According to RPBE//rev-vdW-DF2, the reaction Mo(EtCp)* → Mo(cyclo[C(CHCH3)CHCHCHCH])* + H* on Mo(110) has an activation barrier from the adsorbed reactant of 0.36 eV.